Computed values

Within r²SCAN, Sr2Ir3CuAs4 in P-4m2 is found to have a hyperbolic bandwidth of 0.00 eV and an average imaginary part of the interband relative permittivity (800–2500 nm) of 34. Y3CoC4 in P-1 was studied in r²SCAN, where its hyperbolic bandwidth equals 0.00 eV and its average imaginary part of the interband relative permittivity (800–2500 nm) equals 28. Within r²SCAN, the La-Zn-Ga compound LaZn₄Ga₂ in Cmmm, No. 65 is found to have a hyperbolic bandwidth of 0.00 eV and an average imaginary part of the interband relative permittivity (800–2500 nm) of 29. the strontium platinum germanide Sr₃Pt₂Ge₂ in Immm, No. 71 was studied in r²SCAN, where its hyperbolic bandwidth equals 0.32 eV and its average imaginary part of the interband relative permittivity (800–2500 nm) equals 30.